Task: estimate the r2SCAN meta-GGA result for cubic Na<sub>2</sub>Rh (space group Fm-3m, cubic) (at 2 GPa) (remark: doubtful: the run may have ended in a false, metastable or unconverged electronic or spin state; without LO-TO splitting).
Answer: highest-frequency Γ mode without LO–TO splitting 196 cm^-1

Task: estimate the r2SCAN meta-GGA result for monoclinic Nb<sub>4</sub>Cu (space group C2/m, monoclinic) (remark: without LO-TO splitting).
Answer: highest-frequency Γ mode without LO–TO splitting 209 cm^-1

Task: estimate the MACE-MPA-0 (machine-learned potential) result for antiperovskite Sr<sub>3</sub>SnO (+2.4% biaxial strain in the (001) plane) (remark: without LO-TO splitting).
Answer: highest-frequency Γ mode without LO–TO splitting 243 cm^-1

Task: estimate the rev-vdW-DF2 result for hexagonal HfZr<sub>2</sub> (space group P6/mmm, hexagonal) (-1% biaxial strain in the (0001) plane) (remark: without LO-TO splitting).
Answer: highest-frequency Γ mode without LO–TO splitting 173 cm^-1

Task: estimate the DFT (PBEsol) result for monoclinic Pb<sub>2</sub>HgSn<sub>3</sub>Se<sub>6</sub> (space group C2/m, monoclinic) (-3% uniaxial strain along [010]) (remark: without LO-TO splitting).
Answer: highest-frequency Γ mode without LO–TO splitting 149 cm^-1

Q: What does DFT (PBEsol) give for cubic MgZrAuZn (space group F-43m, cubic) (on the lattice of MgZrAuAg) (remark: without LO-TO splitting)?
A: The highest-frequency Γ mode without LO–TO splitting is 234 cm^-1.

Q: What does PET-OMAD-S (machine-learned potential) give for tetragonal Ba<sub>2</sub>AgAu<sub>4</sub>Bi<sub>3</sub> (space group P-4m2, tetragonal) (remark: without LO-TO splitting)?
A: The highest-frequency Γ mode without LO–TO splitting is 129 cm^-1.

Task: estimate the PET-OMAD-S (machine-learned potential) result for hexagonal YZnGa (space group P6<sub>3</sub>mc, hexagonal) (at 8 GPa) (remark: without LO-TO splitting).
Answer: highest-frequency Γ mode without LO–TO splitting 243 cm^-1

Task: estimate the DFT (PBEsol) result for trigonal Sn<sub>5</sub>Si<sub>2</sub>C (space group P3m1, trigonal) (remark: without LO-TO splitting).
Answer: highest-frequency Γ mode without LO–TO splitting 681 cm^-1

Q: What does PET-OMat-S (machine-learned potential) give for tetragonal Sr<sub>4</sub>SSe<sub>3</sub> (space group P4/mmm, tetragonal) (remark: without LO-TO splitting)?
A: The highest-frequency Γ mode without LO–TO splitting is 215 cm^-1.

Q: What does r2SCAN meta-GGA give for rhombohedral RuCuBi<sub>2</sub>O<sub>6</sub> (space group R3, rhombohedral) (at 4 GPa) (remark: not the ground state; doubtful; without LO-TO splitting)?
A: The highest-frequency Γ mode without LO–TO splitting is 604 cm^-1.

Task: estimate the r2SCAN meta-GGA result for monoclinic Pd<sub>10</sub>ZnAg (space group C2/m, monoclinic) (remark: without LO-TO splitting).
Answer: highest-frequency Γ mode without LO–TO splitting 221 cm^-1

Task: estimate the DFT (PBEsol) result for orthorhombic Y<sub>3</sub>GaO<sub>6</sub> (space group Cmc2<sub>1</sub>, orthorhombic) (at 12 GPa) (remark: without LO-TO splitting).
Answer: highest-frequency Γ mode without LO–TO splitting 699 cm^-1

Task: estimate the DFT-LDA result for monoclinic CdZn<sub>3</sub>S<sub>2</sub>Te<sub>2</sub> (space group Pm, monoclinic) (remark: without LO-TO splitting).
Answer: highest-frequency Γ mode without LO–TO splitting 335 cm^-1

Task: estimate the DFT-LDA result for Cd2HgZnSTe3 (space group Amm2) (remark: without LO-TO splitting).
Answer: highest-frequency Γ mode without LO–TO splitting 246 cm^-1

Task: estimate the DFT (PBEsol) result for tetragonal Rb<sub>2</sub>NaAuO (space group P4/mmm, tetragonal) (remark: without LO-TO splitting).
Answer: highest-frequency Γ mode without LO–TO splitting 414 cm^-1

Task: estimate the DFT (PBEsol) result for Ge9C (space group R3m) (remark: without LO-TO splitting).
Answer: highest-frequency Γ mode without LO–TO splitting 620 cm^-1

Q: What does r2SCAN meta-GGA give for rhombohedral Hf<sub>3</sub>Al<sub>2</sub>B<sub>4</sub> (space group R32, rhombohedral) (remark: without LO-TO splitting)?
A: The highest-frequency Γ mode without LO–TO splitting is 746 cm^-1.

Q: What does DFT (PBEsol) give for LaAlO3 (space group R-3) (remark: without LO-TO splitting)?
A: The highest-frequency Γ mode without LO–TO splitting is 654 cm^-1.

Q: What does PET-MAD-S 1.6 (machine-learned potential) give for hexagonal SrMgAl<sub>4</sub> (space group P6/mmm, hexagonal) (+2% uniaxial strain along [11-20]) (remark: without LO-TO splitting)?
A: The highest-frequency Γ mode without LO–TO splitting is 315 cm^-1.

Q: What does PET-OMat-S (machine-learned potential) give for monoclinic AuSn (space group P2<sub>1</sub>/m, monoclinic) (remark: without LO-TO splitting)?
A: The highest-frequency Γ mode without LO–TO splitting is 132 cm^-1.

Task: estimate the SevenNet-0+D3(BJ) (machine-learned potential) result for TiPdGe (space group F-43m) (remark: without LO-TO splitting).
Answer: highest-frequency Γ mode without LO–TO splitting 202 cm^-1

Q: What does DFT (PBEsol) give for orthorhombic GaAl<sub>4</sub>N<sub>5</sub> (space group Imm2, orthorhombic) (remark: without LO-TO splitting)?
A: The highest-frequency Γ mode without LO–TO splitting is 776 cm^-1.

Q: What does MACE-MPA-0 (machine-learned potential) give for monoclinic BaAgSi<sub>2</sub>P<sub>3</sub> (space group P2<sub>1</sub>/m, monoclinic) (remark: without LO-TO splitting)?
A: The highest-frequency Γ mode without LO–TO splitting is 394 cm^-1.